r2SCAN meta-GGA predicts that an In atom (bonded to 4 O; 3.94 Å from the defect) at an O vacancy (charge 0; the missing O was bonded to 1 In, 1 Ga and 1 Zn; nearest metals Zn at 1.7 Å, In at 1.7 Å, Ga at 2.8 Å, In at 3.1 Å and Ga at 3.3 Å) in amorphous InGaZnO4 of low density (5.24 g/cm³) (remark: not checked against measurements; a learned potential made the glass; with the core hole its sign may differ) has an initial-state In 1s binding-energy shift (relative to its element's mean in the defect-free film) of 0.40 eV and an initial-state In 1s binding-energy shift (relative to the same atom without the defect) of -0.05 eV. r2SCAN+rVV10 predicts that the etch step (*O)3Si(CH3) + H2O(g) → (*O)3Si(OH) + CH4(g) (H2O replacing CH3) on SiO2 (amorphous, Si-CH3 coverage 4.1 nm⁻²) (reacting Si initially has nearest neighbors O at 1.62, 1.64 and 1.67 Å and C at 1.85 Å and loses its bond to the one at 1.85 Å, 1.45 nm² cell) (remark: one patch of a glass that a learned potential made; one site of one small amorphous model) has a zero-point correction to the activation barrier (from the adsorbed state) of -0.09 eV, a zero-point correction to the transition-state energy (relative to the separated reactants) of -0.03 eV and a zero-point correction to the adsorption energy before reaction of 0.06 eV.